Simulation summary

gaseous CF3CH=CHCF3⁺ (doublet, cation of: (E)-1,1,1,4,4,4-hexafluoro-2-butene) was studied in ωB97X-D3(BJ), where its shortest C-F bond length equals 1.323 Å, its longest C-F bond length equals 1.332 Å, its shortest C-C bond length equals 1.396 Å, its longest C-C bond length equals 1.533 Å and its C-H bond length equals 1.091 Å.

gaseous CF3CH2OCF2CHF2⁺ (doublet, cation of: 1,1,2,2-tetrafluoroethyl 2,2,2-trifluoroethyl ether) was studied in ωB97X-D3(BJ), where its shortest C-F bond length equals 1.288 Å, its longest C-F bond length equals 1.358 Å, its shortest C-C bond length equals 1.529 Å, its longest C-C bond length equals 2.090 Å, its shortest C-H bond length equals 1.097 Å and its longest C-H bond length equals 1.104 Å.

Within ωB97X-D3(BJ), gaseous 1,3-C4F6⁻ (doublet, anion of: hexafluoro-1,3-butadiene) is found to have a shortest C-F bond length of 1.353 Å, a longest C-F bond length of 1.386 Å, a shortest C-C bond length of 1.380 Å and a longest C-C bond length of 1.392 Å.

Within ωB97X-D3(BJ), gaseous c-C4F7 (name: heptafluorocyclobutyl radical) is found to have a shortest C-F bond length of 1.302 Å, a longest C-F bond length of 1.348 Å, a shortest C-C bond length of 1.493 Å and a longest C-C bond length of 1.575 Å.

Within ωB97X-D3(BJ), gaseous c-C4H3F5 (name: 1,1,2,2,3-pentafluorocyclobutane) is found to have a shortest C-F bond length of 1.343 Å, a longest C-F bond length of 1.365 Å, a shortest C-C bond length of 1.532 Å, a longest C-C bond length of 1.557 Å, a shortest C-H bond length of 1.087 Å and a longest C-H bond length of 1.092 Å.

Within ωB97X-D3(BJ), gaseous CHF=CF (name: 1,2-difluorovinyl radical) is found to have a shortest C-F bond length of 1.302 Å, a longest C-F bond length of 1.350 Å, a C-C distance of 1.314 Å and a C-H bond length of 1.080 Å.

Within ωB97X-D3(BJ), gaseous C5F10O⁺ (doublet, cation of: perfluoro(3-methyl-2-butanone)) is found to have a shortest C-F bond length of 1.299 Å, a longest C-F bond length of 1.336 Å, a shortest C-C bond length of 1.579 Å, a longest C-C bond length of 1.767 Å and a C-O bond length of 1.163 Å.

gaseous 1,3,5-C6H3F3⁺ (doublet, cation of: 1,3,5-trifluorobenzene) was studied in ωB97X-D3(BJ), where its shortest C-F bond length equals 1.292 Å, its longest C-F bond length equals 1.308 Å, its shortest C-C bond length equals 1.359 Å, its longest C-C bond length equals 1.429 Å and its C-H bond length equals 1.083 Å.